[DFT (r2SCAN)] Heusler SnTiCo2: nearest-neighbour Co–Sn distance = 2.62 Å, nearest-neighbour Co–Ti distance = 2.62 Å
[r²SCAN+rVV10] rhombohedral YTlNa2I6 (R3): nearest-neighbour Y–I distance = 3.03 Å, nearest-neighbour Na–I distance = 3.14 Å, nearest-neighbour Tl–I distance = 3.37 Å
[DFT (r2SCAN)] rhombohedral InAu6Pd12 (R-3): nearest-neighbour Pd–Pd distance = 2.80 Å, nearest-neighbour Pd–Au distance = 2.81 Å, nearest-neighbour Pd–In distance = 2.81 Å
[DFT (r2SCAN)] LaNiIn (C2/m): nearest-neighbour La–Ni distance = 2.64 Å, nearest-neighbour Ni–In distance = 2.65 Å
[r²SCAN+U] orthorhombic Co3La4O10 (Fmm2): nearest-neighbour Co–O distance = 1.89 Å, nearest-neighbour La–O distance = 2.37 Å
[DFT (r2SCAN)] LaCo2Sb2 (P4/nmm): nearest-neighbour Co–Sb distance = 2.52 Å, nearest-neighbour La–Co distance = 3.28 Å
[r²SCAN+rVV10] monoclinic Sn2In2Se5 (C2/m): nearest-neighbour In–Se distance = 2.53 Å, nearest-neighbour Sn–Se distance = 2.81 Å
[r²SCAN+rVV10] triclinic C13H12N4O9S (P-1): nearest-neighbour H–N distance = 1.02 Å, nearest-neighbour H–O distance = 1.03 Å, nearest-neighbour C–H distance = 1.08 Å, nearest-neighbour C–O distance = 1.22 Å, nearest-neighbour O–N distance = 1.23 Å, nearest-neighbour C–C distance = 1.38 Å
[DFT (r2SCAN)] orthorhombic Pd4Y3Ge4 (Immm): nearest-neighbour Pd–Ge distance = 2.58 Å, nearest-neighbour Y–Ge distance = 3.01 Å
[DFT (r2SCAN)] orthorhombic Ga5Zn2Mg (Immm): nearest-neighbour Zn–Ga distance = 2.48 Å, nearest-neighbour Mg–Zn distance = 3.00 Å
[DFT (r2SCAN)] hexagonal Pd2IrMg3Y3 (P-62m): nearest-neighbour Mg–Ir distance = 2.72 Å, nearest-neighbour Mg–Pd distance = 2.84 Å, nearest-neighbour Y–Ir distance = 2.95 Å
[r²SCAN+rVV10] monoclinic U2Li3KSe6 (C2/m): nearest-neighbour Li–Se distance = 2.63 Å, nearest-neighbour U–Se distance = 2.70 Å, nearest-neighbour K–Se distance = 3.19 Å